Simulation summary

- Bi₂GeS (I4̄2d, no. 122), lattice fixed to that of Tl₂GeS: DFT (r2SCAN) lowest optical phonon frequency at Γ (imaginary shown as negative) -133.0 cm-1
- BaAl₂O₄ (P6₃22, no. 182), strained +1.8% in shear between [11̄00] and [0001]: DFT (PBEsol) lowest optical phonon frequency at Γ (imaginary shown as negative) 43.91 cm-1, ⟨ε∞⟩ 3.072, mean long-wavelength refractive index 1.753; vs lab value: unstrained BaAl2O4 (P63): refractive index 1.683 (at 589 nm)
- MnNi₅ (Cmmm, no. 65), strained +1.12% in shear between [100] and [010]: DFT (PBEsol) lowest optical phonon frequency at Γ (imaginary shown as negative) 192.3 cm-1
- AlInAsBi (Pmm2, no. 25): DFT (PBEsol) lowest optical phonon frequency at Γ (imaginary shown as negative) 37.19 cm-1
- Ga₄AlP₄As (Imm2, no. 44), (010) biaxial strain, ε = -0.8%: DFT (PBEsol) lowest optical phonon frequency at Γ (imaginary shown as negative) 66.92 cm-1
- Ga₄PBiSb₂ (Pmm2, no. 25): DFT (PBEsol) lowest optical phonon frequency at Γ (imaginary shown as negative) 36.36 cm-1
- Pd₇In (Fm3̄m, no. 225): DFT (PBEsol) lowest optical phonon frequency at Γ (imaginary shown as negative) 97.76 cm-1, electron-phonon coupling constant λ 0.243, mean free path of electrons at 300 K 7.301 nm
- MoIr₅ (Cmmm, no. 65), lattice fixed to that of CrIr₅: DFT (r2SCAN) lowest optical phonon frequency at Γ (imaginary shown as negative) 113.5 cm-1
- Sn4PbSi3 (R3m): HISS lowest optical phonon frequency at Γ (imaginary shown as negative) 34.69 cm-1
- AgAuCl₄ (C2/c, no. 15): DFT-LDA lowest optical phonon frequency at Γ (imaginary shown as negative) 34.95 cm-1
- ZnO (P6₃mc, no. 186), (112̄0) biaxial strain, ε = +0.5%: DFT (PBEsol) lowest optical phonon frequency at Γ (imaginary shown as negative) 29.80 cm-1
- VNb (P4/nmm, no. 129): DFT-LDA lowest optical phonon frequency at Γ (imaginary shown as negative) 113.3 cm-1